First-principles data

Formula  Symmetry  Case  Theory  Remark  Result
monoclinic HfO2(010) slab contacted on both sides by TiN(001), with a surplus of 3.7 O atoms nm⁻²  -  added F atom (bonded to 2 Hf at 2.20 to 2.32 Å and 1 Ti at 2.21 Å; 2.0 Å into the monoclinic HfO2(010) from the electrode's outer plane) at F on O's site (2.0 Å into the monoclinic HfO2(010) from the electrode's outer plane) in a stack  PBEsol ΔSCF on r2SCAN geometries  atoms' shifts narrowly missed their lab check; one small model of the interface; the oxide's binding energies are probably too high  core-level F 1s binding energy (from the Fermi level, calibrated to one measured line) 686.04 eV
unsupported 6-cation-layer Hf0.5Zr0.5O2 (001) slab cleaved from the monoclinic P21/c phase  -  interleaved Hf and Zr planes, top and bottom surfaces each with 2 H2O adsorbed per 27 Å² cell  one-shot HSE06 on r2SCAN+rVV10 orbitals and geometries  not checked against measurements  energy relative to the bulk monoclinic (P21/c) phase and free H2O at 0 K 8.4 meV per cation; energy of the crystal that it was cut from relative to the bulk monoclinic (P21/c) phase 0.1 meV per cation
bare Co(0001) slab  -  surface Co atom (bonded to 9 Co, and to N of the adsorbate; 0.2 Å above the adsorbate-free surface's top heavy atom; one of 2 alike) beside the adsorbed product of the step SiMe3* → SiMe2* + Me* (earlier: SiMe3(NMe2) dissociates at its bond to NMe2), adsorbed at an areal density of 1.19/nm²  RPBE ΔSCF on r2SCAN+rVV10 geometries  its lab check passed, but had no case like this; its calibration, in a metal, may not carry over; the product may have lower forms; about the mean of a spin-split line  core-level Co 2p3/2 binding energy (from the Fermi level, calibrated to one measured line) 778.19 eV
the gas-phase reaction HfPhCl3 → HfCl3 + Ph  -  -  a collision-limit estimate on r2SCAN-D4//PBE0-D3(BJ)  not checked against measurements  log10 of an upper bound on the high-pressure rate constant in s⁻¹ (200 °C) -19.2; log10 of an upper bound on the high-pressure rate constant in s⁻¹ (300 °C) -12.6; log10 of an upper bound on the high-pressure rate constant in s⁻¹ (400 °C) -8.0
gas-phase dissociative ionization e⁻ + Ru(allyl)Cl(CO) → Ru(allyl)Cl + CO⁺ + 2 e⁻  -  -  B2GP-PLYP-D3(BJ)//ωB97X-D3(BJ)  not checked against measurements  thermochemical threshold energy at 0 K 16.37 eV
mono-H-terminated Si(111), one H per top-layer Si  -  etch step (*Si)SiBr3 + HF(g) + H2O(g) → *SiH + H2O(g) + SiBr3F(g) (HF breaking the last Si-Si back bond, with H2O as the proton's relay), 1.15 nm² surface cell  ωB97M-V//r2SCAN+rVV10  r2SCAN+rVV10 missed its lab check on barriers; a higher saddle may lie on the way; the saddle covers only a later part of the step  activation barrier (from the adsorbed state) 2.19 eV; transition-state energy (relative to the separated reactants) 1.48 eV
H2 adsorbed on hydroxylated monoclinic HfO2(-111) with 2.3 × 10¹⁴ terminal and 2.3 × 10¹⁴ bridging OH per cm²  -  coverage 0.76 × 10¹⁴ cm⁻², molecular state  RPBE-D3//r2SCAN+rVV10  not checked against measurements  adsorption energy (negative if bound) -0.13 eV
Cu2O(100) with 5.6 bridging OH per nm² (a model of copper's native oxide)  -  reaction C6H11O* + H* → C6H12O at a full inhibitor layer of 3-hexyne (bound by hexyne + H* → C6H11*; 2.8 per nm²), 1.43 nm² cell  r2SCAN+rVV10  -  H-O distance at the transition state (a bond that the reaction forms) 1.08 Å; O-H distance at the transition state (a bond that the reaction breaks) 1.45 Å; C-Cu distance at the transition state (a bond that the reaction breaks, shorter of two) 2.01 Å; C-Cu distance at the transition state (a bond that the reaction breaks, longer of two) 2.75 Å; O-Cu distance at the transition state (a bond that the reaction breaks) 2.21 Å; lower bound on the transition state's imaginary frequency 263 cm-1
gaseous ZrCl2I  -  name: dichloroiodozirconium  B2GP-PLYP-D3(BJ)//ωB97X-D3(BJ)  not checked against measurements; probably a little low, as the bonds to iodine come out too short  vertical electron affinity 1.25 eV
amorphous In-Ga-Zn oxide (In:Ga:Zn = 1:1:4)  -  O atom (bonded to 1 Ga and 2 Zn; 3.35 Å from the defect) at an O vacancy holding one H (charge +1; as H on metal; the missing O was bonded to 1 In and 3 Zn; nearest metals Zn at 1.7 Å, Zn at 1.9 Å, In at 2.2 Å, Zn at 2.5 Å and Ga at 3.6 Å)  LAK on r2SCAN geometries  such values missed their lab check; a learned potential made the glass  quadrupole coupling C_Q of ¹⁷O 4.43 MHz
a-InGaZnO4 obtained at a quenching rate of 270 K ps⁻¹  -  In atom (bonded to 6 O at 2.14 to 2.24 Å), quenched structure 3, no defects  r2SCAN with semicore states  such values missed their lab check, which had only other elements; a learned potential made the glass  quadrupole coupling C_Q of ¹¹⁵In -103 MHz
Au  Fm-3m  free-standing 0.62 nm thick (100) film, 3 atomic layers, 300 K, current along [011], by projection on atomic spheres  DFT-r2SCAN  -  share of the ballistic conductance (layer 1 from the top) 33.2 %; share of the ballistic conductance (layer 2 from the top) 33.5 %